First-principles data

crystal  symmetry  case  theory  result
ZrSiO4  I41/amd  Ta on Zr's site  DFT-HSE06  d_min(Ta–O), q = +1 2.05 Å; distance of the Ta atom from the lattice site, charge +1 0.00 Å; d_min(Ta–O), q = 0 2.13 Å; distance of the Ta atom from the lattice site, charge 0 0.00 Å; d_min(Ta–O), q = -1 2.12 Å; distance of the Ta atom from the lattice site, charge -1 0.19 Å
MgAl2O4 spinel  Fd-3m  Ta on Mg's site  DFT-HSE06  d_min(Ta–O), q = +3 1.84 Å; distance of the Ta atom from the lattice site, charge +3 0.00 Å; d_min(Ta–O), q = +2 1.92 Å; distance of the Ta atom from the lattice site, charge +2 0.01 Å; d_min(Ta–O), q = +1 2.00 Å; distance of the Ta atom from the lattice site, charge +1 0.01 Å